Simulation summary

[r2SCAN] Ag diffusion along the coincidence interface of Cu(111) with β-Si3N4(0001), matched at 9:1 surface cells, rotated by 0°, Si3N4 strained by -0.3% and -0.3% (remark: this method missed its lab check; an idealized interface): Em(Ag_Cu–V_Cu) along [-101] = 1.18 eV, Em(Ag_Cu–V_Cu) along [1-21] = 1.18 eV